DFT results

r²SCAN run on Ru2ZrAl in P4/mmm finished: E_form = -0.71 eV per atom
r2SCAN+rVV10 run on C4H10K2O12P4Zn2 in P-1, triclinic finished: E_form = -1.43 eV per atom
r²SCAN run on LiSi2BO6 in Ibam, orthorhombic finished: E_form = -2.83 eV per atom
r²SCAN run on Ta5GaB2 in I4/mcm, tetragonal finished: E_form = -0.57 eV per atom